DFT results

Calculations on C8H18N2O4 (space group C2/m) with AK13 (remark: doubtful) yield a mean electron effective mass of 5.66 m_e.